Computed values

Task: estimate the HSE06 result for Ca2SiTeZn (R3m) (NSP calculation).
Answer: volume 25.8 Å³ per atom

Q: What does r2SCAN give for Ca2AsS (R-3m)?
A: The volume is 24.8 Å³ per atom.

Q: What does r2SCAN give for CdZnSb4 (P41)?
A: The formation energy is -0.07 eV per atom.

Task: estimate the Ziman's formula (on r²SCAN's electron-phonon coupling, with PBEsol's spin-orbit correction) result for CPTa2 (P63/mmc) (spin-orbit: if heavy).
Answer: rise of the phonon-limited resistivity with temperature at 300 K in r2SCAN, with any correction for spin-orbit coupling 0.403 % per K